An ordered monolayer of the silanetriol C4H12O3Si (O-H* + R-Si(OH)3 → O-Si(OH)2R* + H2O, R = butyl) on hydroxylated rutile SnO2(110), with 4.7 terminal OH and 4.7 bridging OH per nm² (3.11 molecules/nm², 2 per cell) was studied in rev-vdW-DF2 (remark: not checked against measurements; sensitive to the slab's thickness; the silanes aren't cross-linked; includes a rearrangement of the surface), where its reaction energy per molecule (from the uncoated surface and the gas, negative if favourable) equals -0.73 eV and its reaction energy per area (from the uncoated surface and the gas, negative if favourable) equals -2.3 eV/nm². An ordered monolayer of the amine C4H11N (R-NH2 → RNH2*, R = butyl) on bare (001)-oriented monoclinic ZrO₂ surface (3.73 molecules/nm², 1 per cell) was studied in r2SCAN+rVV10 on rev-vdW-DF2 geometries (remark: not checked against measurements; the surface may rebuild to a lower form), where its reaction energy per molecule (from the uncoated surface and the gas, negative if favourable) equals -1.83 eV. Within rev-vdW-DF2, an ordered monolayer of the carboxylic acid C8H8O2 (R-COOH → RCOO* + H*, R = benzyl, H* on a surface anion) on clean TiO₂ anatase (101) (5.17 molecules/nm², 2 per cell) (remark: not checked against measurements) is found to have a reaction energy per molecule (from the uncoated surface and the gas, negative if favourable) of -1.39 eV and a reaction energy per area (from the uncoated surface and the gas, negative if favourable) of -7.2 eV/nm². An ordered monolayer of the phosphonic acid C18H39O3P (R-PO(OH)2 → RPO3H* + ½ H2, R = octadecyl) on bare WC(0001), ending in W (3.9 molecules per nm², 2 per cell) was studied in rev-vdW-DF2 (remark: not checked against measurements), where its reaction energy per molecule (from the uncoated surface and the gas, negative if favourable) equals -4.12 eV, its reaction energy per area (from the uncoated surface and the gas, negative if favourable) equals -16.1 eV/nm² and its work function of the uncoated surface equals 5.18 eV. An ordered monolayer of the carboxylic acid C12H22O2 (R-COOH → RCOO* + ½ H2, R = undec-10-enyl) on bare Au(111) (3.92 molecules per nm², 2 per cell) was studied in r2SCAN+rVV10 on rev-vdW-DF2 geometries (remark: not checked against measurements; without the herringbone reconstruction), where its reaction energy per molecule (from the uncoated surface and the gas, negative if favourable) equals -0.61 eV and its work function of the uncoated surface equals 5.30 eV. An ordered monolayer of the thiol C7H8S (R-SH → RS* + H*, R = benzyl, H* on a surface anion) on Al₂O₃(0001) (α phase, clean surface) (2.56 molecules/nm², 1 per cell) was studied in rev-vdW-DF2 (remark: not checked against measurements), where its reaction energy per molecule (from the uncoated surface and the gas, negative if favourable) equals -2.27 eV and its reaction energy per area (from the uncoated surface and the gas, negative if favourable) equals -5.8 eV/nm². An ordered monolayer of the carboxylic acid C9H18O2 (R-COOH → RCOO* + ½ H2, R = octyl) on unmodified platinum (111) (5 molecules/nm², 1 per cell) was studied in BEEF-vdW on rev-vdW-DF2 geometries (remark: not checked against measurements), where its reaction energy per molecule (from the uncoated surface and the gas, negative if favourable) equals -0.33 eV and its work function of the uncoated surface equals 5.92 eV.